Calculated properties

When the Ag<sub>7</sub>Cu<sub>2</sub>(100) surface [P-1] (slab thickness = 4.8 Å) is calculated with hybrid DFT (HSE06), the calculated electronic band gap is 0.00 eV.
When NaPSe3 [P-1] is calculated with hybrid DFT (HSE06), the calculated electronic band gap is 1.87 eV.
When V<sub>2</sub>CrB<sub>6</sub> [P6/mmm] is calculated with hybrid DFT (HSE06), the calculated electronic band gap is 0.00 eV.
When the VGaO<sub>2</sub>(11-20) surface [R-3m] (slab thickness = 8.3 Å) is calculated with hybrid DFT (HSE06), the calculated electronic band gap is 0.00 eV.